r²SCAN, from the optical spectrum run on AgI2Br2 in No. 166 finished: ħω_p (Drude) = 2.19 eV
r²SCAN+rVV10, from the optical spectrum run on Lu5PtTe4 in No. 12 finished: ħω_p (Drude) = 2.34 eV
r²SCAN, from the optical spectrum run on Zr2HIBr5 in No. 38, wavelength: 633, thickness: 10 finished: ħω_p (Drude) = 1.85 eV
r²SCAN, from the optical spectrum run on Hf3InC in No. 221 finished: ħω_p (Drude) = 3.48 eV
PBEsol, from the optical spectrum run on Ba2BiSb2 in No. 71, wavelength: 1550, thickness: 10 finished: ħω_p (Drude) = 3.59 eV
r²SCAN+rVV10, from the optical spectrum run on Li2SnBi in No. 123 finished: ħω_p (Drude) = 8.53 eV
r²SCAN, from the optical spectrum run on CaF2-type PtGa2 finished: ħω_p (Drude) = 8.47 eV
r²SCAN, from the optical spectrum run on Mg4Cd2In2Te in No. 164 finished: ħω_p (Drude) = 5.16 eV